Compound; System; Method; Remark; Number of s electrons gained within the atom's sphere on introducing the defect
amorphous In-Ga-Zn oxide (In:Ga:Zn = 1:3:6); "Ga atom (with a share of the trapped electrons; neighbours O at 1.89, 1.92 and 1.96 Å; nearest metal Zn at 2.56 Å; 1.62 Å from the defect) at an O vacancy (charge 0; the missing O was bonded to 1 Ga and 2 Zn; nearest metals Zn at 1.3 Å, Ga at 1.6 Å, Ga at 2.8 Å, Zn at 2.9 Å and Zn at 3.4 Å)"; DFT (r2SCAN); a learned potential made the glass; 0.11
amorphous indium-zinc oxide (1:2 In:Zn); "In atom (with a share of the trapped electrons; neighbours O at 2.11, 2.15, 2.26 and 2.31 Å; nearest metal In at 2.86 Å; 4.88 Å from the defect) at interstitial H (charge -1; as a hydroxyl; nearest metals Zn at 2.2 Å, Zn at 2.2 Å, Zn at 2.6 Å, In at 2.7 Å and In at 2.9 Å)"; DFT (r2SCAN); "a learned potential made the glass; it may ionize in a larger cell; metals trap two of the electrons, and in HSE06 such forms are almost never as stable as charge +1"; 0.13